Simulation summary

- Al7MgRu4 (C2, monoclinic): r2SCAN meta-GGA net moment 0.00 μB per atom
- K2CuPO4 (C2/m): HSE06 hybrid DFT net moment 0.00 μB per atom
- CrMnPt2 (P4/mmm, tetragonal): r2SCAN meta-GGA net moment 0.18 μB per atom
- Ni2PtSi6 (Immm): r2SCAN meta-GGA net moment 0.00 μB per atom
- WSi2P4 (P63/mmc): r2SCAN+rVV10 net moment 0.00 μB per atom
- Co3H2O6 (Pnma, orthorhombic): r2SCAN+U net moment 0.00 μB per atom
- O4ScV2 (R3m, rhombohedral): r2SCAN meta-GGA (remark: the magnetic order is undecided) net moment 0.29 μB per atom
- NaZrTi6N8 (Fm-3m): r2SCAN meta-GGA net moment 0.00 μB per atom
- K2SnTe4Zr (Pbcm, orthorhombic): r2SCAN+rVV10 net moment 0.00 μB per atom
- Ga3Ni2 (Cm, monoclinic): r2SCAN meta-GGA net moment 0.00 μB per atom
- AlKO4Si (I-4, tetragonal): r2SCAN meta-GGA net moment 0.00 μB per atom
- AuRbSe (Cmcm, orthorhombic): r2SCAN+rVV10 net moment 0.00 μB per atom
- Ir3O9Sr2 (Cmcm, orthorhombic): SCAN net moment 0.00 μB per atom
- As2H6Si3 (I-43m, cubic): r2SCAN meta-GGA net moment 0.00 μB per atom
- Gd5NO12Si3 (P63/m, hexagonal): r2SCAN meta-GGA (remark: the magnetic order is undecided) net moment 0.00 μB per atom
- Ag2HgS4Sn (Pmn21, orthorhombic): r2SCAN+rVV10 net moment 0.00 μB per atom
- Cd6Cu12Ge5PbTe24 (C2, monoclinic): HSEsol net moment 0.00 μB per atom
- Sc2ZrC (R-3m): r2SCAN meta-GGA net moment 0.00 μB per atom
- CuGaPt2 (Pmmn, orthorhombic): r2SCAN meta-GGA net moment 0.00 μB per atom
- ordered Y2Te0.5S2.5 (C2, monoclinic): r2SCAN+rVV10 net moment 0.00 μB per atom
- RuSc2Si2 (P4/mbm, tetragonal): DFT (PBEsol) net moment 0.00 μB per atom
- FLa4NSn2 (Pmn21, orthorhombic): r2SCAN meta-GGA net moment 0.00 μB per atom
- In5LiS4Se4 (F-43m, cubic): r2SCANh net moment 0.00 μB per atom
- F8TaTl (C2/c, monoclinic): r2SCAN+rVV10 net moment 0.00 μB per atom